Calculated properties

6R-CaGe2 in R-3m by r²SCAN -> bulk modulus 57 GPa